DFT results

The Be(Ga)–In(Ga) center in monoclinic Ga2O3 (q = 0, S = 1/2, 4-fold and 6-fold coordinated Ga sites with mean O–Ga distances of 1.84 and 2.00 Å, approximate C1 symmetry) was studied in r2SCAN on HSE06 geometries, where its combined contribution of all beryllium atoms to the net spin magnetisation equals -0.01 electrons, its combined contribution of all gallium atoms to the net spin magnetisation equals -0.01 electrons, its combined contribution of all indium atoms to the net spin magnetisation equals -0.01 electrons and its combined contribution of all oxygen atoms to the net spin magnetisation equals 1.03 electrons.

Within HSE06, Ga on Al's site next to a vacancy of N in wurtzite AlN [P63mc] (charge 0, spin 1/2, about C1 symmetry, nucleus: Al with 3 N at 1.88 to 1.91 Å, 3.09 Å from the atom with the most spin) (remark: the isotropic part lacks core polarization) is found to have a ²⁷Al isotropic hyperfine coupling constant of 112 MHz and a b(²⁷Al) = (A∥ − A_iso)/2 of 9.06 MHz.

(0001)-oriented wurtzite AlN between short-circuited titanium-terminated TiN(111) electrodes (8 cation planes thick, rock-salt TiN strained to fit the film, abrupt single-domain model, with 1/3 N removed for each outermost cation at its top interface, polarized away from the top interface) was studied in RPBE on r2SCAN+rVV10 geometries (remark: not checked against measurements; includes any change in the interface's reconstruction), where its energy change from the stoichiometric interface (relative to N2 at 0 K, uncorrected) equals 3.20 eV per N removed.

Within RPBE on rescaled r2SCAN geometries, an unsupported (0001) film with a thickness of 3.1 nm, made of Al3 Pd2 [P-3m1, no. 164] ([11-20] transport at 300 K, 30 atomic layers, two Al-terminated surfaces with an as-cut outer Al–Pd interlayer distance of 1.02 Å) (remark: not checked against measurements) is found to have a ballistic conductance per unit width of 21.8 G₀/nm, an area-specific ballistic conductance G_bal/A of 0.539 ×10¹⁵ S/m², a ratio of ballistic conductance per cross-sectional area to that of the bulk of 0.988 and a conductivity relative to bulk at the same constant relaxation time of 0.893.

Within LDA on r2SCAN+rVV10 geometries, an orthorhombic (Pca2_1) ZrO2(001) ferroelectric capacitor with W(110) electrodes at zero bias (N = 8 cation planes, bcc W electrodes strained to the film lattice, abrupt monodomain model, P from the cubic (Fm-3m) fluorite reference, top interface modified by −1/2 O and +1/2 F per outermost cation, P toward the top interface) (remark: the same calculation in HSE06 missed its lab check) is found to have a Φn (P pointing away from the interface) of 1.27 eV, an electron Schottky barrier height with polarization pointing toward the interface of 1.22 eV, a hole barrier height for polarization directed away from the interface of 2.54 eV and a Φp (P pointing toward the interface) of 2.59 eV.

A C atom (bonded to H and 2 C; one of 5 alike) of intact adsorbed (benzene)(1,3-cyclohexadiene)ruthenium on (2×2)-O_hcp/Ru(0001) at θ_O = 0.25 (surface coverage 0.99 nm⁻²) was studied in r2SCAN ΔSCF on r2SCAN+rVV10 geometries (remark: not checked against measurements; partly dissociated, with a bond stretched by over 18%; at best metastable, as a reacted form is lower), where its core-level C 1s binding-energy shift (relative to C bonded to H, 2 C and Ru in gaseous Ru(C6H6)(chd), a mean over 6 such atoms, after adding the adsorbate-free surface's work function) equals -1.10 eV, its initial-state part of the C 1s shift (relative to C bonded to H, 2 C and Ru in gaseous Ru(C6H6)(chd), a mean over 6 such atoms, after adding the adsorbate-free surface's work function) equals 0.73 eV and its final-state (screening) part of the C 1s shift (relative to C bonded to H, 2 C and Ru in gaseous Ru(C6H6)(chd), a mean over 6 such atoms, after adding the adsorbate-free surface's work function) equals -1.83 eV.

the elementary step CHC* + * → CH* + C* on Ir(100) was studied in optB88-vdW//rev-vdW-DF2 (remark: the same calculation in rev-vdW-DF2 missed its lab check), where its activation energy from the adsorbed reactant equals 1.40 eV.

The Cd(Ga)–Fe(Ga) center in wurtzite GaN (ground-state structure at each charge state q) was studied in HSE06 (remark: the spin is unsure; not checked against measurements), where its trace of the relaxation volume tensor for q = +1, EF at the VBM equals 8.5 Å3, its relaxation volume (charge state +1, electron reservoir at the CBM) equals 14.6 Å3, its slope of defect formation energy vs. (001) biaxial tensile strain, charge state +1, Fermi level at VBM equals -187 meV/%, its dE_f/dε for uniaxial stress ∥ [100] (ε > 0 in tension, q = +1, EF = E_VBM, min. over orientations) equals -80 meV/% and its maximum strain derivative of the defect formation energy over orientations, uniaxial tension along [100], charge state +1, Fermi level at the VBM equals -53 meV/%.

Within optB86b-vdW on r2SCAN geometries, the Zr(V) defect in N1 V2 [P-31m, no. 162] (remark: not checked against measurements) is found to have a solution energy of Zr relative to bulk Zr and bulk V of 0.53 eV.

Within HISS, O_i in the interfacial region of GeO2 on Ge(001) (1.2 Å into Ge from interface 1, 2 Ge bonds at q = 0, 2 Ge bonds at q = -2) (remark: one site in one model; one charge is only metastable; its rebonding leaves an atom further out short of a bond; not converged with the cell's size; its depth differs with its charge; the same calculation in HSE06 missed its lab check) is found to have an ε(0/-1) − E_VBM, Ge of 2.05 eV and an ε(0/-2) − E_VBM, Ge of 1.41 eV.

Within r2SCAN+rVV10 on rescaled r2SCAN geometries, Br bound to the C vacancy in C1 W1 [P-6m2, no. 187] (remark: not checked against measurements; the small cell strains the interstitial, raising its energy) is found to have a common logarithm of the vacancy content per matrix atom that puts half of the Br in Br–vacancy complexes at 100 °C of -103.2, a common logarithm of the vacancy content per matrix atom that puts half of the Br in Br–vacancy complexes at 400 °C of -56.9 and a common logarithm of the vacancy content per matrix atom that puts half of the Br in Br–vacancy complexes at 800 °C of -35.4.

Within PBE0-D3(BJ)//ωB97X-D3(BJ), the gas-phase reaction of Ru(CH2CHCHCH2)(CO)2 with SiH2Cl2 giving the oxidative-addition product RuH(CH2CHCHCH2)(SiHCl2)(CO)2 (remark: the same calculation in ωB97M-V missed its lab check on transition metals' reaction enthalpies; a species has a lower, rearranged form; the bond is only partly broken in the product) is found to have an enthalpy change of the reaction at 298 K of -136.6 kJ/mol.

Within LAK on r2SCAN geometries, an O atom (bonded to 4 In at 2.11 to 2.43 Å) in non-crystalline In-Ga oxide of metal composition In:Ga = 2:1 (quenched, defect-free, sample ID 7) (remark: such values missed their lab check; a learned potential made the glass) is found to have a ¹⁷O quadrupole coupling C_Q (eQV_zz/h) of 2.74 MHz.

Within r²SCAN, an In atom (with a share of the trapped electrons; neighbours O at 2.17, 2.20, 2.23 and 2.37 Å; nearest metal In at 2.81 Å; 2.63 Å from the defect) at interstitial H (charge -1; as a hydroxyl; nearest metals In at 2.6 Å, In at 2.6 Å, In at 2.7 Å, Ga at 3.1 Å and In at 3.1 Å) in a-InGaZnO (In:Ga:Zn = 4:1:1) (remark: a learned potential made the glass; metals trap two of the electrons, and in HSE06 such forms are almost never as stable as charge +1; includes a lasting rearrangement of the glass) is found to have a defect-induced increase in the s-electron population of the atom's sphere of 0.12.

Within HISS, an As vacancy near the Al2O3/In-terminated InAs(001) interface (interface 1 (Al2O3 on the upper cation-terminated (001) face of InAs), 2.0 Å into InAs, bonded to 4 In) (remark: one site in one model; one charge is only metastable; includes a wider rearrangement of the stack; the defect moves or rebonds away from this site; not converged with the cell's size; the same calculation in HSE06 missed its lab check) is found to have an E(-1/-3) − EV, with EV of InAs of 1.64 eV.

H on S's site in Ge4Se3S [P-1] (an ordered alloy) was studied in DD-RSH-CAM (remark: this method missed its lab check), where its trap level Et − Ev (+1/-1) equals 0.81 eV and its trap depth Ec − Et (+1/-1) equals 0.60 eV.